DFT results

DFT (PBEsol) run on rhombohedral GaGeTa2 in R3m finished: enthalpy of formation = -0.1 eV atom⁻¹
r2SCAN meta-GGA run on rhombohedral ordered Ga1.5Al1.5BSb4 in R3m finished: enthalpy of formation = 0.0 eV atom⁻¹
DFT (PBEsol) run on triclinic Ag2S2SeSiTeZn in P1 finished: enthalpy of formation = -0.3 eV atom⁻¹
HSE06 hybrid DFT run on trigonal CaO6SeSn in P312 finished: enthalpy of formation = -1.5 eV atom⁻¹
MS0 run on cubic F6LuZr in Fm-3m finished: enthalpy of formation = -3.7 eV atom⁻¹
HSE06 hybrid DFT run on cubic CdCu4Sc in F-43m finished: enthalpy of formation = -0.2 eV atom⁻¹
PET-MAD-S 1.6 (machine-learned potential) run on monoclinic Nb3TaV in Cm finished: enthalpy of formation = 0.0 eV atom⁻¹
LAK run on monoclinic Mg4N6PTa in Cm (remark: doubtful: it includes the strain energy of another functional's geometry) finished: enthalpy of formation = -1.2 eV atom⁻¹
DFT (PBEsol) run on hexagonal As2Ti6Zn in P-62m finished: enthalpy of formation = -0.6 eV atom⁻¹
MS-B86bl run on tetragonal Ba2OTe in P4/nmm finished: enthalpy of formation = -2.2 eV atom⁻¹
TPSS run on hexagonal Ag3Au2Mg3 in P-62m (remark: doubtful: it includes the strain energy of another functional's geometry) finished: enthalpy of formation = -0.3 eV atom⁻¹
DFT (PBEsol) run on tetragonal AgMgZr4 in P4/mmm finished: enthalpy of formation = -0.1 eV atom⁻¹
HSE06 hybrid DFT run on cubic ordered Ta0.5Nb0.5W in Fm-3m finished: enthalpy of formation = -0.1 eV atom⁻¹
r2SCAN meta-GGA run on monoclinic AuO5PZr in C2/c finished: enthalpy of formation = -2.3 eV atom⁻¹
PET-OMat-S (machine-learned potential) run on rhombohedral GePRb in R3m finished: enthalpy of formation = -0.3 eV atom⁻¹
DFT (PBEsol) run on monoclinic AuZr2 in C2/m finished: enthalpy of formation = -0.4 eV atom⁻¹
HSE06 hybrid DFT run on hexagonal CdRbSb in P63/mmc finished: enthalpy of formation = -0.5 eV atom⁻¹
PET-OMAD-S (machine-learned potential) run on monoclinic Li2Se3Sn2 in C2/m finished: enthalpy of formation = -0.8 eV atom⁻¹
rSCAN run on Hf2IrNi3 in R-3m (remark: doubtful: it includes the strain energy of another functional's geometry) finished: enthalpy of formation = -0.6 eV atom⁻¹
rVV10 run on hexagonal Mo3N in P-6m2 (remark: doubtful: it includes the strain energy of another functional's geometry) finished: enthalpy of formation = -0.1 eV atom⁻¹
HSE06+D3(BJ) run on orthorhombic Br2IZr in Ama2 finished: enthalpy of formation = -1.6 eV atom⁻¹
GAM run on rhombohedral ordered Mg0.2Hg0.8Se0.4Te0.6 in R3m finished: enthalpy of formation = -0.1 eV atom⁻¹
DFT (PBEsol) run on hexagonal OY3 in P6322 finished: enthalpy of formation = -1.5 eV atom⁻¹
DFT-LDA run on hexagonal BCa3O3P in P63/mmc finished: enthalpy of formation = -2.6 eV atom⁻¹
HSE06 hybrid DFT run on orthorhombic ordered Ca2In0.5Ga2.5Si in Imm2 finished: enthalpy of formation = -0.4 eV atom⁻¹
r2SCAN meta-GGA run on trigonal O9SnSr3Ti2 in P-3m1 finished: enthalpy of formation = -3.1 eV atom⁻¹
DFT (PBEsol) run on orthorhombic Au3Sn in Pmmn finished: enthalpy of formation = -0.1 eV atom⁻¹
DFT (PBEsol) run on Hg3Mg3Se5Te in P3m1 finished: enthalpy of formation = -0.6 eV atom⁻¹
DFT (PBEsol) run on tetragonal Al3Co2Pd in P4/mmm finished: enthalpy of formation = -0.7 eV atom⁻¹
rMS-RPBEl run on rhombohedral Al4As3In3P4 in R3m (remark: doubtful: it includes the strain energy of another functional's geometry) finished: enthalpy of formation = -0.4 eV atom⁻¹
SCAN run on K2PbBi2 in Ibam (remark: doubtful: it includes the strain energy of another functional's geometry) finished: enthalpy of formation = -0.3 eV atom⁻¹
optB86b-vdW run on monoclinic Ba2Se3Sr4Te3 in C2/m (remark: doubtful: it includes the strain energy of another functional's geometry) finished: enthalpy of formation = -2.0 eV atom⁻¹